Within HSE06, Nb₄Co₃Ni₃Cu₂ in Pm (+1.6% biaxial strain in (001), no Poisson relaxation) is found to have an energy relative to the unstrained cell of 9.241 meV/atom and a mean in-plane stress, positive in tension of 7.018 GPa. Within MACE-MPA-0 (machine-learned potential), Ti₆MoCu in Pmmm is found to have a bulk modulus of 119 GPa. C₈H₆I₄ in P1̄ was studied in r2SCAN+D3(BJ), where its computed band gap equals 2.65 eV. Within r2SCAN, Mg2ZnCdO4 in P1 (P1 order) is found to have a mean electron mass of 0.27 m_e. Within PBEsol, MgFePd₆ in P4/mmm ((001)-plane biaxial strain: +2%) is found to have a net moment of 0.51 μB/atom. Within r2SCAN+D4, C₂₀H₁₆Br₂ in P1̄ (at a pressure of 1.5 GPa) is found to have a computed smallest direct gap of 3.318 eV. Within r2SCAN, Ti₃Pd₂PtGe₂Si in Amm2 is found to have a density of states within about 0.2 eV of the Fermi level of 0.489 states/eV per atom. Cd₆SnSSe₆ in R3m (in the Pb₆SnSSe₆ lattice) was studied in PBEsol, where its mean distance to the nearest neighbour equals 2.652 Å and its mean distance from the Cd site to its 6 nearest neighbours equals 3.091 Å. CuCo₅ in C2/m was studied in LDA, where its density of states within about 0.2 eV of the Fermi level equals 1.022 states/eV per atom, its spin polarisation near the Fermi level equals -65.53 % and its largest spin moment on one atom equals 1.562 μB. TlCuO₂ in P6₃/mmc was studied in PET-OMat-S (machine-learned potential), where its volume equals 16.0 Å³/atom. InGaAl2P2SbAs in Cm was studied in PET-OMat-S+D3(BJ) (machine-learned potential), where its volume equals 24.1 Å³/atom. Within PBEsol+DMFT, NiGe₃S₄ in Pmmm is found to have a computed band gap of 0.00 eV. TaW₄Mo₄ in I4/mmm was studied in PBEsol, where its computed band gap equals 0.00 eV. Ba₂CdSe₂F₂ in P4̄m2 was studied in TASK, where its hole mass (harmonic mean over directions) equals 1.100 m_e and its median energy of the optical transitions equals 7.477 eV. BaAu₂ in Cmmm was studied in PET-OMat-S (machine-learned potential), where its bulk modulus equals 44 GPa. Within LDA, C₄H₈N₃O₄As in P1 (remark: doubtful: it includes the strain energy of another functional's geometry) is found to have an energy of formation of -0.68 eV/atom.